When the (211) surface of Pd3Ge (space group I4/mcm) is calculated with r2SCAN+rVV10, the work function Φ is 4.82 eV.
When the Mo3S3Br (10-11) surface (space group R-3) is calculated with r²SCAN, the work function Φ is 5.19 eV.
When the In4Sb3Se (100) surface (space group I4/mmm) is calculated with r2SCAN+rVV10, the work function Φ is 4.47 eV.
We ran r²SCAN on the LaTcSi (001) surface (space group P4/nmm) and found that its work function Φ is 1.99 eV.
We ran r²SCAN on the LaRhIn5 (113) surface (space group P4/mmm) and found that its work function Φ is 3.78 eV.
When the (211) surface of Ta4GaSi (space group P4/mcc) is calculated with r²SCAN, the work function Φ is 4.45 eV.
When the LaPd4Sb2 (110) surface (space group P42/mnm) is calculated with r²SCAN, the work function Φ is 4.51 eV.
When the Ni7PtGe8 (02-1) surface (space group P-1) (treated as non-magnetic) is calculated with r²SCAN, the work function Φ is 4.93 eV.
We ran r²SCAN on the Y3ZnN (100) surface (space group Pnma) and found that its work function Φ is 2.58 eV.
We ran r²SCAN on the Y2Rh3Ga5 (130) surface (space group Ibam) and found that its work function Φ is 3.92 eV.
We ran r²SCAN on the Fe10Al6B (0001) surface (space group P-31m) and found that its work function Φ is 3.84 eV.
When the La4Co (503) surface (space group I41/amd) (treated as non-magnetic) is calculated with r2SCAN+rVV10, the work function Φ is 2.82 eV.
When the Sr2NbO4 (001) surface (space group I4/mmm) is calculated with r²SCAN, the work function Φ is 2.15 eV.
We ran r²SCAN on the (411) surface of Pd8Te (space group I4/mmm) and found that its work function Φ is 4.89 eV.
When the SrNi5As3 (001) surface (space group Cmcm) (treated as non-magnetic) is calculated with r²SCAN, the work function Φ is 2.77 eV.
When the Cu2TeS2 (001) surface (space group C2/m) is calculated with r2SCAN+rVV10, the work function Φ is 3.93 eV.
When the YSiH (131) surface (space group Cmcm) is calculated with r²SCAN, the work function Φ is 3.28 eV.
We ran r²SCAN on the ThCu4Al8 (310) surface (space group I4/mmm) and found that its work function Φ is 4.18 eV.
We ran r²SCAN on the Rh2ZrSi (131) surface (space group Cmcm) and found that its work function Φ is 4.15 eV.
We ran r²SCAN on the BaNi2P2 (103) surface (space group I4/mmm) (treated as non-magnetic) and found that its work function Φ is 3.53 eV.
We ran r²SCAN on the Zr6Tc5Au (0001) surface (space group P-3m1) and found that its work function Φ is 3.89 eV.
When the Y3AgN (130) surface (space group Imma) is calculated with r²SCAN, the work function Φ is 2.78 eV.
When the RbAu3In4 (101) surface (space group P4/mmm) is calculated with r²SCAN, the work function Φ is 3.16 eV.
When the SrAg4Cd (201) surface (space group Cmmm) is calculated with r²SCAN, the work function Φ is 3.48 eV.